DFT results

According to r²SCAN, Cd(Au) in L12 Au3Cu (substitution level 1/24) has a density of states within about 0.4 eV of the Fermi energy of 0.288 states/eV per atom.
At the LDA level, AuInSc(11-20) surface in P-6m2, #187 (7.0 Å thick film) shows a density of states within about 0.2 eV of the Fermi energy of 0.826 states/eV per atom.
At the PBEsol level, a neutral Li-on-Re antisite in LiReO3 in R3c (40-atom cell) shows a density of states within about 0.4 eV of the Fermi energy of 0.355 states/eV per atom.
According to HSE12, V(S)^{0} (site 5 of 5) in PtS5Sn3Te3 in Cm, #8 (supercell size: 24 atoms) has a density of states within about 0.4 eV of the Fermi energy of 0.091 states/eV per atom.
At the r²SCAN level, Lu(Sc) in K2O6RuSc in Fm-3m, #225 (substitution level 1/4) shows a density of states within about 0.4 eV of the Fermi energy of 0.403 states/eV per atom.
According to optB88-vdW, GeLaRh(11-20) surface in P6_3/mmc, #194 (8.5 Å thick film) has a density of states within about 0.2 eV of the Fermi energy of 0.701 states/eV per atom.
At the HSE06 level, a (010)-cut slab of Pt2W (about 8 Å thick, with iridium in place of the outermost platinum) shows a vacuum work function of 5.0 eV.
According to AM05, Hf3ZnO in Cmcm has a density of states within about 0.4 eV of the Fermi energy of 0.620 states/eV per atom.
At the r²SCAN level, Cl2CoS2 in C2/m, #12 shows a calculated energy band gap of 0.6 eV.
According to HSE06, phi-AgIn2 in I4/mcm, #140 (remark: doubtful) has a density of states within about 0.4 eV of the Fermi energy of 0.319 states/eV per atom.
At the r²SCAN level, Ga6PAs2Sb3 in P3m1 shows a calculated E_LUMO − E_HOMO of 0.000 eV.
According to r²SCAN, He(i)^{0} in AlCa5Ga2 in Fmmm, #69 (supercell size: 32 atoms) has a maximum host-atom displacement Δr_max of 0.099 Å.
According to r²SCAN+SOC, P(Te) (site 4 of 8) in ordered Hg0.875Zn0.125Te in Pm, #6 (substitution level 1/16) (remark: doubtful: it includes the strain energy of another functional's geometry) has a substitution energy E_sub of 0.9 eV.
According to HSE12s, Si substituting for Ga in LaGa3 in P63/mmc (1 in 18) has a density of states within about 0.4 eV of the Fermi energy of 0.231 states/eV per atom.
According to PET-OMAD-S (machine-learned potential), ordered ZnSiAs1.5P0.5 in C2, #5 has a modulus of rigidity (Hill average) of 45.19 GPa, a Young's modulus E in the Hill approximation of 113.2 GPa, a ΔE_mix vs. I-42d ZnSiP2 and I-42d ZnSiAs2 of 3.049 meV atom⁻¹, a ν (Hill average) of 0.253, a longitudinal sound speed in the polycrystalline material of 5.541 km s⁻¹ and a shear sound speed (polycrystalline) of 3.188 km s⁻¹.
At the HSE06 level, IrV8(110) surface in I4/mmm, #139 (6.3 Å thick film) shows a vacuum work function of 4.8 eV.